DFT results

solid Pb(C15H27Si)2 (C15H27Si has SMILES Cc1c(C)c([Si](C)(C)C(C)(C)C)[c-](C)c1C), disordered molecular crystal modeled as ordered, space group P21/c, 2 formula units in the primitive cell; rev-vdW-DF2; mean Pb-C bond length 2.767 Å; shortest intermolecular C-H contact 2.65 Å; shortest intermolecular H-H contact 2.25 Å; shortest intermolecular C-C contact 3.63 Å